DFT results

Crystal  System  Theory  Remark  Infrared band strength per cell for out-of-plane polarisation [km/mol]
α-cristobalite SiO2(101) with 4.9 single silanols per nm²  band of the bend of OH bonded to Si (mixed with the bend of CH bonded to two C and Hf; the higher in wavenumber of 2 such; one mode per cell) at the reacting site after the step O-H* + Hf(MeCp)2Me(OMe) → O-Hf(MeCp)2(OMe)* + CH4, 1.6 nm² cell  GGA-PBEsol  not checked against measurements; the product may have lower forms  45